{"compound": "NbPt2Si3", "space_group": "Pmc2_1, No. 26", "system": "Ta_Nb defect, 1 in 4", "method": "DFT (r2SCAN)", "substitution energy [eV]": 0.28}
{"compound": "B1 NZr(001) surface", "system": "13.8 Å film", "method": "DFT-LDA", "remark": "doubtful: it includes the strain energy of another functional's geometry", "surface energy [J/m2]": 1.80}
{"compound": "TaMo2S5Se", "space_group": "Cm", "method": "PBE+D3(BJ)", "lattice constant a [Å]": 11.99, "lattice constant b [Å]": 3.235, "lattice constant c [Å]": 9.553, "density [g/cm³]": 6.313, "mean distance to the nearest neighbour [Å]": 2.422, "β of the conventional cell [°]": 119.7}
{"compound": "BLiSe2(11-20) surface", "space_group": "P3m1, No. 156", "system": "8.8 Å film", "method": "PBE+D3(BJ)", "electron affinity [eV]": 3.16}